DFT results

- indium chromium zirconium sulfide (In2CrZr2S6) (C2/m, no. 12): DFT-r2SCAN 3p-projected electron count per S site in the occupied bands 4.7, occupied S 3p band center relative to the valence band maximum -4.03 eV